SbO(PO4) in C2/c, (1 0 0) slab by r²SCAN -> γ_surf 1.18 J m-2